We ran r2SCAN, from the Fermi surface on Al2 Hf1 Zn1 [P4/mmm, no. 123] and found that its average unscreened plasma frequency is 5.86 eV.
When HgCdSnS4 [Imma] is calculated with r2SCAN+rVV10, the K<sub>0</sub> is 70 GPa.
When Ge1 O16 Ti7(110) surface [Pmmm, no. 47] is calculated with r2SCAN, the surface energy is 0.95 J/m^2.
When Co1 Ge2 La1 O36 Sr17 Ti6 [I4mm, no. 107] is calculated with r2SCAN, the ΔH<sub>f</sub> is -3.12 eV/atom.
We ran r2SCAN on AuCu3-type YSn<sub>3</sub>(110) surface [Pm-3m, no. 221] and found that its work function Φ is 3.69 eV.
When In2 S4 Zn1 [P2/m, no. 10] is calculated with a photodiode's simulation (drift-diffusion, with HSE06's gap and AMSET on r2SCAN's bands), the bandwidth (BW) as a photodiode is 7.32 GHz, the bandwidth-efficiency product (BEP) is 7.32 GHz, the photocurrent density at saturation is 425.9 A/cm² and the quantum efficiency under 355 nm illumination is 100 %.
When Ag2 F7 N1 O1(1-10) surface [P1, no. 1] is calculated with r2SCAN+rVV10 (remark: may be polar), the surface energy is 0.31 J/m^2.
When O12 W3 Y2 [C2/c, no. 15] (temperature: 300) is calculated with Boltzmann equation in PET-MAD, on a structure that the potential relaxed and DFT didn't, the MLIP-BTE fraction of phonon thermal conductivity arising from intermode tunneling at 300 K is 31.00 %, the proportion of heat-carrying phonon scattering due to 4-phonon interactions at 300 K (Peierls-Boltzmann equation, machine-learning force field) is 6.0 %, the phonon mean free path at 50% cumulative lattice thermal conductivity at 300 K (BTE, machine-learning potential) is 6.7 nm, the lattice contribution to the a-axis thermal conductivity at 300 K (MLFF + BTE) is 1.55 W/mK, the BTE-calculated LTC along the b axis at 300 K using a machine-learning force field (MLFF) is 1.43 W/mK and the κ<sub>ph</sub> ∥ c (300 K, BTE, ML potential) is 1.53 W/mK.
When Be1 Ge2 N4 Zn1 [I-4, no. 82] is calculated with r2SCAN, the lattice thermal conductivity along the most conductive direction at 300 K (BTE, r2SCAN) is 57.75 W/mK.
We ran r2SCAN on Ag3 Na1 S8 Sc4 [R3m, no. 160] and found that its ΔH<sub>f</sub> is -1.57 eV/atom.
We ran r2SCAN on As1 P3 Zr4 [P-6m2, no. 187] and found that its volumetric mass density is 5.79 g/cm³, its energy relative to competing phases is 1 meV atom⁻¹, its cohesive energy (E<sub>coh</sub>) is 6.00 eV/atom and its electronic density of states at the Fermi level N(E<sub>F</sub>) is 0.29 per eV per atom.
We ran r2SCAN on Ca2 Li1 N2 Ni1 [Pmmm, no. 47] (remark: the magnetic order is undecided) and found that its maximum local moment m<sub>max</sub> is 0.70 μB, its J<sub>s</sub> is 0.04 T, its absolute value of the spin polarization at E<sub>F</sub> is 17 % and its energy of the lowest non-ferromagnetic order relative to the ferromagnetic state is 0.0 meV per magnetic atom.
When B3 F1 N2 O1 [Pmmn, no. 59] (start: r²SCAN) is calculated with GW (G₀W₀@r2SCAN), the calculated VBM–CBM gap is 7.73 eV.
We ran r2SCAN on As4 Si19(0001) surface [P3m1, no. 156] (remark: may be polar) and found that its surface energy is 1.34 J/m^2.
When cubic ZrAl<sub>3</sub>(111) surface is calculated with r2SCAN, the work function Φ is 4.39 eV. Measurements on ZrAl3 (phase not stated) find a work function of 3.31 eV (1400 K, approximate).
We ran phonons alone in r2SCAN, at 300 K on C2 Ti1 V1 [R-3m, no. 166] (spin-orbit: if heavy) and found that its intrinsic (phonon-limited) resistivity ρ at 300 K is 27.63 μΩ·cm and its electron λ<sub>mfp</sub> (300 K, r2SCAN, any SOC correction applied) is 4.1 nm.